compound	system	functional	remark	s-orbital spin population in the atom's PAW sphere [electrons]	p-orbital spin population in the atom's PAW sphere [electrons]	net spin of d character in the atom's projector augmented-wave sphere [electrons]
amorphous gallium zinc oxide with an atomic Ga:Zn ratio of 5:1	Ga atom (neighbours O at 1.86, 1.91, 1.93, 1.99 and 2.18 Å; nearest metal Ga at 3.01 Å; 4.44 Å from the defect) at an O vacancy (charge +1; the missing O was bonded to 3 Ga; nearest metals Ga at 1.7 Å, Ga at 1.9 Å, Ga at 2.1 Å, Ga at 2.8 Å and Zn at 3.1 Å)	HSE06 on r2SCAN geometries	a learned potential made the glass; this form is never the stable one in HSE06	0.004	0.003	0.001
amorphous InGaZnO4 (cooled at 3 K/ps)	Zn atom (neighbours O at 1.92, 1.97, 2.01 and 2.12 Å; nearest metal Ga at 2.80 Å; 1.83 Å from the defect) at an O vacancy (charge +1; the missing O was bonded to 1 In, 1 Ga and 1 Zn; nearest metals Ga at 1.6 Å, Zn at 1.8 Å, In at 2.0 Å, Zn at 3.4 Å and In at 3.4 Å)	LAK on r2SCAN geometries	a learned potential made the glass; this form is never the stable one in HSE06	0.005	0.004	0.006
amorphous oxide with a metal composition of In:Ga:Zn = 1:3:2	Zn atom (neighbours O at 1.91, 1.97, 2.00 and 2.31 Å; nearest metal Ga at 2.82 Å; 2.06 Å from the defect) at an O vacancy (charge +1; the missing O was bonded to 2 Ga and 1 Zn; nearest metals Ga at 1.8 Å, Ga at 1.8 Å, Zn at 2.1 Å, Ga at 2.9 Å and Zn at 3.5 Å)	LAK on r2SCAN geometries	a learned potential made the glass; this form is never the stable one in HSE06	-0.004	0.009	0.015
amorphous gallium zinc oxide with an atomic Ga:Zn ratio of 1:1	Ga atom (neighbours O at 1.81, 1.82 and 1.90 Å; nearest metal Zn at 2.72 Å; 1.73 Å from the defect) with the most spin in its sphere at an O vacancy holding one H (charge 0; as H on metal; the missing O was bonded to 2 Ga and 2 Zn; nearest metals Ga at 1.6 Å, Ga at 1.7 Å, Zn at 2.1 Å, Zn at 2.4 Å and Zn at 2.9 Å)	DFT (r2SCAN)	a learned potential made the glass; this form is never the stable one in HSE06	0.042	0.052	0.012